Calculated properties

HSE06 on r2SCAN geometries run on a-InGaZnO4 (low density, 5.53 g/cc), In atom (bonded to 5 O; 3.97 Å from the defect) at an O vacancy holding one H (charge -1; as H on metal; the missing O was bonded to 1 In and 2 Zn; nearest metals Zn at 1.2 Å, In at 1.9 Å, Zn at 2.1 Å, Ga at 3.1 Å and Zn at 3.7 Å) (remark: such values missed their lab check, which had only other elements; a learned potential made the glass; metals trap two of the electrons, and in HSE06 such forms are almost never as stable as charge +1; includes a lasting rearrangement of the glass) finished: quadrupole coupling C_Q of ¹¹⁵In = -153 MHz